LAK on r2SCAN geometries run on amorphous Ga2O3, Ga atom (bonded to 5 O; 2.82 Å from the defect) at an O vacancy (charge +2; the missing O was bonded to 3 Ga; nearest metals Ga at 1.7 Å, Ga at 2.1 Å, Ga at 2.8 Å, Ga at 3.1 Å and Ga at 3.6 Å) (remark: such values missed their lab check; a learned potential made the glass; includes a lasting rearrangement of the glass; the sign means little, as η is near 1) finished: C_Q(⁷¹Ga) = 33.3 MHz